Computed values

amorphous SiO₂ surface bearing 1.4 free OH groups per square nanometer, etch step (*O)SiF3 + HF(g) + HF(g) → *OH + HF(g) + SiF4(g) (HF breaking the last Si-O back bond, with a second HF as the proton's relay; once the site has reacted with 2 HF), at the silicon atom originally bound to fluorine at 1.56, 1.57 and 1.58 Å and to oxygen at 1.59 Å, with the 1.59 Å bond being cleaved, 1.45 nm² slab model | r²SCAN+rVV10 (remark: one patch of a glass that a learned potential made; one site of one small amorphous model; the surface is metastable, as it has a lower form) | newly formed O–H bond distance in the product state 0.96 Å